Calculated properties

Formula, Symmetry, System, Functional, Result
CoCu3Al8, C2, +1.5% biaxial strain in the (001) plane, PBEsol, largest Al–ligand distance in the first coordination shell 3.214 Å; ε_⊥ (normal to the (001) plane) -1.871 %
monoclinic InGaAl₂O₆, No. 8, ε_biax = +0.75% in the (010) plane, PBEsol, largest Al–ligand distance in the first coordination shell 2.045 Å; ε_⊥ (normal to the (010) plane) -0.441 %